## MgO (space group Fm-3m), F(O) defect, charge +1, atom: Mg with 5 O at 2.01 to 2.08 Å and 1 F at 2.21 Å, 2.2 Å from the defect
PBEsol ΔSCF on r2SCAN geometries results
remark: such values missed their lab check, which had only other elements; the frozen core may make Mg's shifts 10 to 20% too large
core-level Mg 2p binding-energy shift (relative to the perfect crystal): 0.72 eV